First-principles data

## Zr2Pd2GaSb [I-42d]
r²SCAN shifted to the HSE06 gap results
theoretical offset of the absorption onset above the band gap: 0.23 eV
direct-transition absorption onset at α = 10 × 10⁴ cm⁻¹: 1.50 eV
589 nm absorption coefficient due to k-conserving transitions: 39 per μm
η_max of an ideal 0.5 μm thick solar cell (direct transitions only): 21.3 %

## La6Ti3S14 [P3]
r²SCAN shifted to the HSE06 gap results
theoretical offset of the absorption onset above the band gap: 0.00 eV
direct-transition absorption onset at α = 10 × 10⁴ cm⁻¹: 1.16 eV
589 nm absorption coefficient due to k-conserving transitions: 3.0 per μm
η_max of an ideal 0.5 μm thick solar cell (direct transitions only): 30.2 %

## Cs2NaVSe4 [P2_1/m, no. 11]
r²SCAN+rVV10 shifted to the HSE06 gap results
theoretical offset of the absorption onset above the band gap: 0.05 eV
direct-transition absorption onset at α = 10 × 10⁴ cm⁻¹: 2.38 eV
589 nm absorption coefficient due to k-conserving transitions: 0.00 per μm
η_max of an ideal 0.5 μm thick solar cell (direct transitions only): 18.6 %

## Bi2MoO6 [Pbca]
r²SCAN shifted to the HSE06 gap results
theoretical offset of the absorption onset above the band gap: 0.24 eV
direct-transition absorption onset at α = 10 × 10⁴ cm⁻¹: 2.95 eV
589 nm absorption coefficient due to k-conserving transitions: 4.5 per μm
η_max of an ideal 0.5 μm thick solar cell (direct transitions only): 21.7 %

## TlSeS [C2, no. 5]
r²SCAN+rVV10 shifted to the HSE06 gap results
theoretical offset of the absorption onset above the band gap: 0.39 eV
direct-transition absorption onset at α = 10 × 10⁴ cm⁻¹: 2.15 eV
589 nm absorption coefficient due to k-conserving transitions: 7.5 per μm
η_max of an ideal 0.5 μm thick solar cell (direct transitions only): 20.7 %

## AuCrO2 [R-3m, no. 166]
r²SCAN+U shifted to the HSE06 gap results
theoretical offset of the absorption onset above the band gap: 0.54 eV
direct-transition absorption onset at α = 10 × 10⁴ cm⁻¹: 2.81 eV
589 nm absorption coefficient due to k-conserving transitions: 0.00 per μm
η_max of an ideal 0.5 μm thick solar cell (direct transitions only): 5.7 %

## MgFeF6 [P-1, no. 2]
r²SCAN+U shifted to the HSE06 gap results
theoretical offset of the absorption onset above the band gap: 0.74 eV
direct-transition absorption onset at α = 10 × 10⁴ cm⁻¹: 3.03 eV
589 nm absorption coefficient due to k-conserving transitions: 0.00 per μm
η_max of an ideal 0.5 μm thick solar cell (direct transitions only): 4.6 %

## MgMnHfSe4 [Imma, no. 74]
r²SCAN shifted to the HSE06 gap results
theoretical offset of the absorption onset above the band gap: 1.01 eV
direct-transition absorption onset at α = 10 × 10⁴ cm⁻¹: 2.36 eV
589 nm absorption coefficient due to k-conserving transitions: 1.6 per μm
η_max of an ideal 0.5 μm thick solar cell (direct transitions only): 12.1 %

## IrSbAs [P21/c]
r²SCAN shifted to the HSE06 gap results
theoretical offset of the absorption onset above the band gap: 0.65 eV
direct-transition absorption onset at α = 10 × 10⁴ cm⁻¹: 1.33 eV
589 nm absorption coefficient due to k-conserving transitions: 36 per μm
η_max of an ideal 0.5 μm thick solar cell (direct transitions only): 10.4 %

## Cu2HgO4 [I4_1/a, no. 88]
r²SCAN shifted to the HSE06 gap results
theoretical offset of the absorption onset above the band gap: 0.20 eV
direct-transition absorption onset at α = 10 × 10⁴ cm⁻¹: 2.42 eV
589 nm absorption coefficient due to k-conserving transitions: 9.2 per μm
η_max of an ideal 0.5 μm thick solar cell (direct transitions only): 25.6 %

## Cs2BeCrS4 [Fddd, no. 70]
r²SCAN+rVV10 shifted to the HSE06 gap results
theoretical offset of the absorption onset above the band gap: 0.28 eV
direct-transition absorption onset at α = 10 × 10⁴ cm⁻¹: 2.66 eV
589 nm absorption coefficient due to k-conserving transitions: 0.00 per μm
η_max of an ideal 0.5 μm thick solar cell (direct transitions only): 12.4 %

## Ba3CaRu2O9 [P-3m1, no. 164]
r²SCAN shifted to the HSE06 gap results
theoretical offset of the absorption onset above the band gap: 0.34 eV
direct-transition absorption onset at α = 10 × 10⁴ cm⁻¹: 3.01 eV
589 nm absorption coefficient due to k-conserving transitions: 0.00 per μm
η_max of an ideal 0.5 μm thick solar cell (direct transitions only): 5.9 %

## CsCeReN4 [P2_1/m, no. 11]
r²SCAN shifted to the HSE06 gap results
theoretical offset of the absorption onset above the band gap: 0.07 eV
direct-transition absorption onset at α = 10 × 10⁴ cm⁻¹: 2.57 eV
589 nm absorption coefficient due to k-conserving transitions: 0.00 per μm
η_max of an ideal 0.5 μm thick solar cell (direct transitions only): 12.8 %

## Y5BiP6 [C2/m, no. 12]
r²SCAN shifted to the HSE06 gap results
theoretical offset of the absorption onset above the band gap: 1.08 eV
direct-transition absorption onset at α = 10 × 10⁴ cm⁻¹: 1.64 eV
589 nm absorption coefficient due to k-conserving transitions: 21 per μm
η_max of an ideal 0.5 μm thick solar cell (direct transitions only): 1.7 %

## Ag2NiVSe4 [P-42m, no. 111]
r²SCAN+rVV10 shifted to the HSE06 gap results
theoretical offset of the absorption onset above the band gap: 0.00 eV
direct-transition absorption onset at α = 10 × 10⁴ cm⁻¹: 1.68 eV
589 nm absorption coefficient due to k-conserving transitions: 14 per μm
η_max of an ideal 0.5 μm thick solar cell (direct transitions only): 32.2 %

## AgSb2O6 [C2/m]
r²SCAN shifted to the HSE06 gap results
theoretical offset of the absorption onset above the band gap: 0.44 eV
direct-transition absorption onset at α = 10 × 10⁴ cm⁻¹: 2.06 eV
η_max of an ideal 0.5 μm thick solar cell (direct transitions only): 18.4 %